Simulation summary

Task: estimate the rev-vdW-DF2 result for a CH3Br adsorbate on γ-phase TiAl(110) with Al termination (remark: this method missed its lab check on binding energies).
Answer: harmonic-oscillator adsorption free energy at 10 Pa, 200 °C 0.68 eV, harmonic-oscillator adsorption free energy at 10 Pa, 300 °C 0.89 eV and harmonic-oscillator adsorption free energy at 10 Pa, 400 °C 1.09 eV